DFT results

At the r2SCAN+D3(BJ) level, Cl2 F1 La1 (R3m) (+1.5% [1-100] uniaxial strain) shows a hole mass (harmonic mean over directions) of 1.139 m_e, an energy relative to the unstrained cell of 1.245 meV/atom and a uniaxial stress, positive in tension of 1.194 GPa.

According to PET-OMat-S (machine-learned potential), Al1 Cd1 Sb1 Se1 (R3m) has a lowest optical phonon at the zone centre (negative if imaginary) of 40.48 cm⁻¹.

At the DFT-PBEsol level, ZrIr2Si (Cmcm) (-2.25% biaxial strain in the (010) plane) shows a volume of 15.0 Å³/atom.

According to rMS-RPBEl, yttrium bismuthide (Pm-3m) has a formation energy of -0.71 eV/atom. In experiments on YBi (NaCl type, Fm-3m), the formation enthalpy is -44 kcal/mol.

According to DFT-PBEsol, O5 Ti1 W1 (Pmc21) (+1.5% [100] uniaxial strain, lateral dimensions fixed) has a mean electron effective mass of 1.10 m_e.

According to DFT (r2SCAN), Ag1 Cl3 Na2 (P-3m1) (lattice fixed to that of KNa2Cl3) has a bulk modulus of 18 GPa.

At the PBEsol+D3 level, MgHg2ZnO4 (Pmm2) (on the lattice of MgCd2ZnO4) shows a density of states within about 0.2 eV of the Fermi level of 0.148 states/eV per atom.

According to PET-OMat-S (machine-learned potential), As1 Pd2 Te3 (P-3m1) has a formation energy of -0.26 eV/atom.

At the MACE-MPA-0 (machine-learned potential) level, Hg1 Lu1 Pb1 (P63/mmc) shows a formation energy of -0.18 eV/atom.

At the DFT (r2SCAN) level, Be3 Cd3 Se1 Te5 (P3m1) shows a bulk modulus of 49 GPa.

At the PET-OMat-S (machine-learned potential) level, Co2 Pt7 (Fmmm) shows a formation energy of -0.08 eV/atom.

According to PET-MAD-S 1.6+D3(BJ) (machine-learned potential), C48H20I4 (P-1) has a volume of 11.9 Å³/atom.

According to rVV10, S1 Se7 Sn3 Ti1 (P3m1) (-1.5% biaxial strain parallel to (0001)) has a volume of 25.2 Å³/atom.

According to r2SCAN+D3(BJ), C3H5AuIN (P21/m) has a volume of 14.5 Å³/atom.

At the DFT-PBEsol level, Fe1 Ga5 Ta1 (P4/mmm) (-1.5% biaxial strain parallel to (001)) shows an energy relative to the unstrained cell of 4.054 meV/atom and a mean in-plane stress, positive in tension of -2.952 GPa.

At the DFT (LDA) level, Mg2Ir2Ga3 (C2/m) (+2.4% biaxial strain in the (001) plane) shows a calculated band gap of 0.00 eV.

According to DFT (r2SCAN), Pb1 Pd4 Sc4 Sn1 (P4/m) has a lattice constant a of 7.620 Å, a lattice constant c of 3.323 Å, a density of 8.017 g/cm³ and a mean distance to the nearest neighbour of 2.804 Å.

At the r2SCAN+D3(BJ) level, S2 Se4 Sn1 Ta2 (P3m1) shows a volume of 23.0 Å³/atom.

At the DFT (r2SCAN) level, Ga2 Gd1 La1 Ni4 (P-6m2) shows a formation energy of -0.50 eV/atom.

According to LAK, Al2 Cr1 (Pnma) (spin-paired calculation) (remark: doubtful: it includes the strain energy of another functional's geometry) has an energy relative to the ferromagnetic start of 418.4 meV per Cr atom.

At the MACE-MPA-0 (machine-learned potential) level, Mg4Ge3Se5Te2 (R3m) (-1% biaxial strain in the (0001) plane) shows a volume of 23.1 Å³/atom.

At the PBEsol+DMFT level, Fe4 Mo1 Ta1 (P-3m1) shows a largest lasting moment of a d shell in the paramagnet of 0.797 μB, a largest instantaneous moment of a d shell of 2.006 μB and a mass enhancement of the quasiparticles of 1.893.

According to DFT (r2SCAN), Hf2 O8 Si1 Zr1 (P-42m) has a median energy of the optical transitions of 9.739 eV.

At the PBEsol+D3(BJ) level, Cl1 I2 Li3 (Imm2) shows a bulk modulus of 18 GPa.